{"formula": "PtSSe", "sg": "P3m1", "case": "at 3 GPa", "xc": "r2SCAN+D3(BJ)", "electronic density of states near the Fermi level (within about 0.4 eV) [states/eV per atom]": 0.222}
{"formula": "NiPtAg12", "sg": "P-1", "xc": "N12", "electronic density of states near the Fermi level (within about 0.4 eV) [states/eV per atom]": 0.431}
{"formula": "LaRuIrAsP", "sg": "Imm2", "xc": "HSE06", "electronic density of states near the Fermi level (within about 0.4 eV) [states/eV per atom]": 0.340}
{"formula": "ordered CdS0.4Se0.4Te0.2", "sg": "P-1", "xc": "r²SCAN", "electronic density of states near the Fermi level (within about 0.4 eV) [states/eV per atom]": 0.094}
{"formula": "Ba7In3O2", "sg": "Cmmm", "xc": "SCAN+rVV10", "electronic density of states near the Fermi level (within about 0.4 eV) [states/eV per atom]": 0.566}
{"formula": "tin indium telluride (SnIn4Te7)", "sg": "P-3m1", "xc": "LDA", "electronic density of states near the Fermi level (within about 0.4 eV) [states/eV per atom]": 0.388}
{"formula": "RuIn2", "sg": "P4/mmm", "xc": "r²SCAN", "electronic density of states near the Fermi level (within about 0.4 eV) [states/eV per atom]": 0.445, "Hill shear modulus [GPa]": 60.98, "Young's modulus (Voigt–Reuss–Hill average) [GPa]": 155.7, "Voigt-Reuss-Hill Poisson ratio ν_VRH": 0.277, "longitudinal wave velocity of the polycrystalline aggregate [km/s]": 4.766, "transverse acoustic velocity vT in polycrystalline form [km/s]": 2.648}
{"formula": "WNb3S7Te", "sg": "Pm", "case": "-2.4% biaxial strain in the (001) plane", "xc": "vdW-DF-C09", "electronic density of states near the Fermi level (within about 0.4 eV) [states/eV per atom]": 0.639}
{"formula": "Rh3Ni3Ru2Al8", "sg": "P4/mmm", "case": "P4/mmm order with 67% unlike pairs", "xc": "LDA", "electronic density of states near the Fermi level (within about 0.4 eV) [states/eV per atom]": 0.380}
{"formula": "tantalum molybdenum selenide (TaMo3Se8)", "sg": "P-6m2", "case": "+1.6% biaxial strain in the (0001) plane, other dimensions held", "xc": "GFN1-xTB (tight binding)", "remark": "doubtful: it relaxed to a cell whose proportions differ from the given one's by over 8%", "electronic density of states near the Fermi level (within about 0.4 eV) [states/eV per atom]": 0.340, "strain-induced change in total energy [meV atom⁻¹]": 5.134, "average in-plane stress (σxx + σyy)/2 (tensile > 0) [GPa]": 2.453}
{"formula": "CoAuCu4Sn6", "sg": "P-3m1", "case": "at 20 GPa", "xc": "HSE06", "electronic density of states near the Fermi level (within about 0.4 eV) [states/eV per atom]": 0.251}
{"formula": "NbCo6Cu5", "sg": "Cmmm", "xc": "HISS", "remark": "doubtful: it relaxed to a cell whose proportions differ from the given one's by over 8%", "electronic density of states near the Fermi level (within about 0.4 eV) [states/eV per atom]": 0.288, "spin polarization around the Fermi energy [%]": -6.71, "max. atomic spin moment ms [μ_B]": 1.945}
{"formula": "Cr-Ni-Au compound Cr2NiAu", "sg": "P4/mmm", "case": "+2.4% uniaxial strain along [110], other dimensions held", "xc": "HSE06", "electronic density of states near the Fermi level (within about 0.4 eV) [states/eV per atom]": 0.377, "spin polarization around the Fermi energy [%]": -10.12, "max. atomic spin moment ms [μ_B]": 3.934}
{"formula": "Nb-Ni compound NbNi3", "sg": "R-3m", "xc": "PBEsol", "electronic density of states near the Fermi level (within about 0.4 eV) [states/eV per atom]": 0.830, "relative energy vs. the I4/mmm polymorph [meV atom⁻¹]": 36.08}
{"formula": "Ti-Al-Co compound Ti2Al3Co3", "sg": "R-3m", "xc": "AM05", "remark": "doubtful: the average over energy may be far from the value at the Fermi level itself, and can even change the other way", "electronic density of states near the Fermi level (within about 0.4 eV) [states/eV per atom]": 0.760}
{"formula": "Mn-Cu-Sn compound MnCu14Sn", "sg": "P4/mmm", "xc": "PBEsol+SOC", "electronic density of states near the Fermi level (within about 0.4 eV) [states/eV per atom]": 0.363, "max. atomic spin moment ms [μ_B]": 3.714, "maximum on-site orbital magnetic moment (absolute value) [μ_B]": 0.012}
{"formula": "vanadium sulfide (VS3)", "sg": "P-1", "xc": "rVV10", "electronic density of states near the Fermi level (within about 0.4 eV) [states/eV per atom]": 0.300, "max. atomic spin moment ms [μ_B]": 0.921}
{"formula": "ordered HfZr0.25Ti0.75O", "sg": "Cm", "case": "+1.6% biaxial strain in the (010) plane", "xc": "HSE06", "electronic density of states near the Fermi level (within about 0.4 eV) [states/eV per atom]": 0.237}
{"formula": "neptunium nickel silicide (NpNi2Si2)", "sg": "I4/mmm", "xc": "WC", "electronic density of states near the Fermi level (within about 0.4 eV) [states/eV per atom]": 1.636, "max. atomic spin moment ms [μ_B]": 3.249}
{"formula": "Ag-Al-Zn compound Ag12Al5Zn", "sg": "P-62m", "xc": "r2SCAN+SOC", "electronic density of states near the Fermi level (within about 0.4 eV) [states/eV per atom]": 0.200}
{"formula": "Fe-In compound FeIn4", "sg": "Im-3m", "case": "spins parallel", "xc": "PBEsol+SOC", "electronic density of states near the Fermi level (within about 0.4 eV) [states/eV per atom]": 0.465, "max. atomic spin moment ms [μ_B]": 1.808, "maximum on-site orbital magnetic moment (absolute value) [μ_B]": 0.061}
{"formula": "niobium cobalt silicide (NbCo6Si5)", "sg": "Cmmm", "case": "at 6 GPa", "xc": "HSE06", "electronic density of states near the Fermi level (within about 0.4 eV) [states/eV per atom]": 0.298}
{"formula": "MnNi8Pt2Pd", "sg": "Amm2", "xc": "HSE06", "electronic density of states near the Fermi level (within about 0.4 eV) [states/eV per atom]": 0.306, "spin polarization around the Fermi energy [%]": -34.66, "max. atomic spin moment ms [μ_B]": 4.155}
{"formula": "C3Ge4PbSi6", "sg": "Imm2", "xc": "PBEsol", "electronic density of states near the Fermi level (within about 0.4 eV) [states/eV per atom]": 0.248}
{"formula": "MoCoSi", "sg": "Pnma", "xc": "PBEsol", "electronic density of states near the Fermi level (within about 0.4 eV) [states/eV per atom]": 0.824, "Hill shear modulus [GPa]": 123.5, "Young's modulus (Voigt–Reuss–Hill average) [GPa]": 320.4, "Voigt-Reuss-Hill Poisson ratio ν_VRH": 0.297, "longitudinal wave velocity of the polycrystalline aggregate [km/s]": 7.201, "transverse acoustic velocity vT in polycrystalline form [km/s]": 3.868}
{"formula": "Hf-Pd-Fe-Ga compound HfPdFeGa", "sg": "I-4m2", "case": "+3.6% shear strain between [001] and [110]", "xc": "MGGAC", "electronic density of states near the Fermi level (within about 0.4 eV) [states/eV per atom]": 0.526, "max. atomic spin moment ms [μ_B]": 1.915}
{"formula": "ordered NbS0.25Se1.5Te0.25", "sg": "Cm", "xc": "r2SCAN+D3(BJ)", "electronic density of states near the Fermi level (within about 0.4 eV) [states/eV per atom]": 0.646}
{"formula": "Al2CuIr2MnZr2", "sg": "P-4m2", "case": "P-4m2 order with 67% unlike pairs", "xc": "PBEsol", "electronic density of states near the Fermi level (within about 0.4 eV) [states/eV per atom]": 0.452, "total energy with respect to the P-4m2 configuration with 100% unlike-atom pairs [meV atom⁻¹]": 60.26}
{"formula": "ordered GeS0.5Se1.5", "sg": "P-1", "xc": "r2SCAN+D3(BJ)", "electronic density of states near the Fermi level (within about 0.4 eV) [states/eV per atom]": 0.276}
{"formula": "BP6Sb5", "sg": "C2/m", "case": "on the lattice of In5BP6", "xc": "TM", "electronic density of states near the Fermi level (within about 0.4 eV) [states/eV per atom]": 0.386}
{"formula": "tantalum rhenium telluride (Ta4ReTe10)", "sg": "Cm", "case": "+1% biaxial strain in the (001) plane", "xc": "r²SCAN", "electronic density of states near the Fermi level (within about 0.4 eV) [states/eV per atom]": 0.472}
{"formula": "Mg-Ta-Pt-Au compound MgTaPtAu", "sg": "I-4m2", "xc": "vdW-DF3-opt2", "electronic density of states near the Fermi level (within about 0.4 eV) [states/eV per atom]": 0.583}